First-principles data

We ran r2SCAN+rVV10 on CaF₂ (110) with a Cr (110) overlayer (remark: this method failed a lab check: a work of adhesion's change between two substrates) and found that its interfacial work of separation is 0.720 J/m², its min(W_sep, 2γ_metal) is 0.725 J/m² and its θc is 140 °.
We ran r2SCAN+rVV10 on BeTe (100) grown on ZnP₂ (001) and found that its interfacial work of separation is 0.610 J/m², its shortest film–substrate distance is 2.08 angstrom and its interface dipole Δ is 1.11 eV.
We ran r2SCAN+rVV10 on Pm-3n Nb3Au(111) on Fm-3m Au(111) and found that its interfacial work of separation is 3.46 J/m², its shortest film–substrate distance is 2.73 angstrom and its ΔΦ (film relative to the substrate) is -1.32 eV.
We ran r2SCAN+rVV10 on TaNi₂ (110) grown on HoTl (110), lattice match 4 and found that its interfacial work of separation is 2.95 J/m², its shortest film–substrate distance is 2.62 angstrom and its ΔΦ (film relative to the substrate) is 1.01 eV.
When P6/mmm YSi2(11-20) on Pnma PtSi(101), fit 2 is calculated with r2SCAN+rVV10, the interfacial work of separation is 2.26 J/m², the shortest film–substrate distance is 2.32 angstrom and the ΔΦ (film relative to the substrate) is -1.24 eV.
We ran r2SCAN+rVV10 on GaS (0001) grown on Na₂PtO₂ (001) and found that its interfacial work of separation is 0.385 J/m², its shortest film–substrate distance is 2.99 angstrom and its interface dipole Δ is 1.18 eV.
We ran r2SCAN+rVV10 on InBi (102) grown on Bi₂MgO₆ (101), lattice match 2 (remark: this method failed a lab check: work of separation) and found that its interfacial work of separation is 2.36 J/m².
When AgCl (100) grown on SrMnO₃ (100) is calculated with r2SCAN+rVV10, the interfacial work of separation is 1.33 J/m², the shortest film–substrate distance is 2.46 angstrom and the interface dipole Δ is -0.714 eV.
When Fm-3m Al(110) on R-3m CaGa2As2(11-20) is calculated with r2SCAN+rVV10 (remark: this method failed a lab check: work of separation), the interfacial work of separation is 1.25 J/m².
We ran r2SCAN+rVV10 on Nb₃Te (110) grown on Au (110), lattice match 3 and found that its interfacial work of separation is 4.26 J/m², its shortest film–substrate distance is 2.68 angstrom and its ΔΦ (film relative to the substrate) is -1.35 eV.
We ran r2SCAN+rVV10 on MnPt (001) grown on Hf₃Te₂ (001) and found that its interfacial work of separation is 1.26 J/m², its shortest film–substrate distance is 2.64 angstrom and its ΔΦ (film relative to the substrate) is 1.12 eV.
We ran r2SCAN+rVV10 on AcOBr (001) grown on SrS (100) and found that its interfacial work of separation is 0.472 J/m², its shortest film–substrate distance is 3.06 angstrom and its interface dipole Δ is 0.561 eV.
When Nb (100) grown on Ag₂ZnSiS₄ (010) is calculated with r2SCAN+rVV10 (remark: this method failed a lab check: work of separation), the interfacial work of separation is 2.37 J/m².
We ran r2SCAN+rVV10 on Y₄C₅ (010) grown on MgSe₂ (110) (remark: this method failed a lab check: work of separation) and found that its interfacial work of separation is 3.06 J/m².
We ran r2SCAN+rVV10 on Cr₃Si (100) grown on CoSi₂ (111) and found that its interfacial work of separation is 4.07 J/m², its shortest film–substrate distance is 2.30 angstrom and its ΔΦ (film relative to the substrate) is -1.09 eV.
We ran r2SCAN+rVV10 on Fm-3m K2SnCl6(110) on F-43m InP(110) and found that its interfacial work of separation is 0.384 J/m², its shortest film–substrate distance is 2.11 angstrom and its interface dipole Δ is 0.127 eV.
When I-42d AgAlTe2(110) on Imma Zn2SnO4(010) [spinel (110)] is calculated with r2SCAN+rVV10, the interfacial work of separation is 1.64 J/m², the shortest film–substrate distance is 1.73 angstrom and the interface dipole Δ is 0.410 eV.
When TmMg (100) grown on Ba₂OTe (001) is calculated with r2SCAN+rVV10 (remark: this method failed a lab check: work of separation), the interfacial work of separation is 0.620 J/m².
When cubic TaN (100) grown on RbAlF₄ (100), lattice match 2 is calculated with r2SCAN+rVV10 (remark: this method failed a lab check: work of separation), the interfacial work of separation is 0.613 J/m².
When R-3m GeSb2Te4(0001) on F-43m BN(110) is calculated with r2SCAN+rVV10, the interfacial work of separation is 0.357 J/m², the shortest film–substrate distance is 3.36 angstrom and the interface dipole Δ is -0.172 eV.
We ran r2SCAN+rVV10 on CaS (100) grown on orthorhombic SrZrO₃ (010) and found that its interfacial work of separation is 1.69 J/m², its shortest film–substrate distance is 2.43 angstrom and its interface dipole Δ is 0.527 eV.
When PtSi (101) grown on HfSiO₄ (101) is calculated with r2SCAN+rVV10 (remark: this method failed a lab check: work of separation), the interfacial work of separation is 1.18 J/m².
When LiCoO₂ (0001) grown on ferroelectric orthorhombic HfO₂ (210) is calculated with r2SCAN+rVV10, the interfacial work of separation is 1.82 J/m², the shortest film–substrate distance is 1.74 angstrom and the interface dipole Δ is -2.58 eV.
We ran r2SCAN+rVV10 on Nb₃Pt (111) grown on Pt (111) and found that its interfacial work of separation is 5.17 J/m², its shortest film–substrate distance is 2.54 angstrom and its ΔΦ (film relative to the substrate) is -1.95 eV.
We ran r2SCAN+rVV10 on CuPN₂ (101) grown on Ca₄As₂O (001) and found that its interfacial work of separation is 1.93 J/m², its shortest film–substrate distance is 2.24 angstrom and its interface dipole Δ is 1.28 eV.
When Pm-3m ZrIr3(110) on Im-3m W(110) is calculated with r2SCAN+rVV10, the interfacial work of separation is 5.90 J/m², the shortest film–substrate distance is 2.52 angstrom and the ΔΦ (film relative to the substrate) is -0.218 eV.
We ran r2SCAN+rVV10 on BiInO₃ (010) grown on CuInSe₂ (110) and found that its interfacial work of separation is 1.07 J/m², its shortest film–substrate distance is 2.04 angstrom and its interface dipole Δ is -0.861 eV.
We ran r2SCAN+rVV10 on Fm-3m LaS(100) on I-42m Cu2WS4(001), fit 2 (remark: this method failed a lab check: work of separation) and found that its interfacial work of separation is 0.839 J/m².
We ran r2SCAN+rVV10 on MgPd (100) grown on ScPO₄ (110) (remark: this method failed a lab check: work of separation) and found that its interfacial work of separation is 0.821 J/m².
When NiSi (001) grown on Ru (101̄1) is calculated with r2SCAN+rVV10, the interfacial work of separation is 4.47 J/m², the shortest film–substrate distance is 2.27 angstrom and the ΔΦ (film relative to the substrate) is -0.430 eV.
When Fm-3m RbH(110) on F-43m InP(110), fit 2 is calculated with r2SCAN+rVV10, the interfacial work of separation is 1.12 J/m², the shortest film–substrate distance is 1.88 angstrom and the interface dipole Δ is -3.32 eV.
When K₂MgH₄ (001) grown on GaAs (100) is calculated with r2SCAN+rVV10, the interfacial work of separation is 0.650 J/m², the shortest film–substrate distance is 1.77 angstrom and the interface dipole Δ is -3.35 eV.